First-principles data

Within DFT (LDA), Li8Cu [I4/mmm] (remark: doubtful: it includes the strain energy of another functional's geometry) is found to have a ΔEf of 0.0 eV per atom.

NaBrF6 [R-3m] was studied in DFT-PBEsol (remark: doubtful), where its conduction-band effective mass equals 2.74 m₀.

Within DFT-PBEsol, Pd₃C [R3̄c, No. 167] (lattice parameters set to Ni₃C values) is found to have a calculated band gap Eg of 0.0 eV.

Within DFT-PBEsol, Pb₂ZrO₂Se₂ [I4/mmm, No. 139] (uniaxial strain ε = +3% along [110]) is found to have a hole effective mass (harmonic mean over directions) of 0.270 m₀, an E(ε) − E(0) of 11.02 meV atom⁻¹ and a uniaxial normal stress (compression negative) of 5.761 GPa.

Ti₃Pd₅ [P4/mmm, No. 123] (pressurized to 15 GPa) was studied in DFT-HSE06, where its calculated band gap Eg equals 0.0 eV.

Within SOGGA, LaIr2Al2 [I4/mmm] is found to have a ΔEf of -0.7 eV per atom.

Lu2Mn2O7 [Fd-3m] (at 4 GPa) was studied in PBEsol+DMFT, where its calculated band gap Eg equals 2.3 eV.

Within DFT-r2SCAN, Pt₄Rh [I4/m, No. 87] is found to have a D_calc of 19.53 g cm⁻³, a nearest-neighbor distance averaged over all atoms of 2.759 angstrom, a unit-cell edge length a of 6.195 angstrom, a length of lattice vector c of 3.914 angstrom and an average Pt-site bond length (12 nearest neighbors) of 2.770 angstrom.

Si₇C [Pm, No. 6] ((100) in-plane biaxial strain of +3%, no out-of-plane cell relaxation) was studied in DFT-PBEsol, where its calculated band gap Eg equals 0.0 eV.

Sr2RuAlSe6 [Fm-3m] was studied in DFT-PBEsol, where its ΔEf equals -0.8 eV per atom.

Mg₂CdI₆ [C2/m, No. 12] (pressurized to 8 GPa) was studied in DFT (LDA), where its cell volume per atom equals 27 Å³/atom.

ZrMoWO₈ [Cm, No. 8] (pressurized to 3 GPa) was studied in MGGAC (remark: doubtful), where its conduction-band effective mass equals 1.20 m₀.

SrCaO2 [P-3m1] was studied in rigid-ion Morse (force field), where its GH equals 46.19 GPa, its aggregate Young's modulus Y (VRH) equals 118.5 GPa, its elastic constant C11 equals 139.2 GPa, its elastic constant C12 equals 65.84 GPa, its elastic constant C13 equals 46.20 GPa and its elastic constant C33 equals 232.0 GPa.

Pd₃S [Cmcm, No. 63] (uniaxial strain ε = +1.5% along [100]) was studied in DFT-PBEsol, where its density of electronic states g(E) within roughly 0.2 eV on either side of the Fermi level equals 0.401 states/eV per atom, its E(ε) − E(0) equals 1.276 meV atom⁻¹ and its uniaxial normal stress (compression negative) equals 1.646 GPa.

AuAlO₂ [I4̄2d, No. 122] was studied in DFT-r2SCAN, where its cell volume per atom equals 13 Å³/atom.

WMoIrCu [Pmm2, No. 25] was studied in PET-OMat-S (machine-learned potential), where its cell volume per atom equals 15 Å³/atom.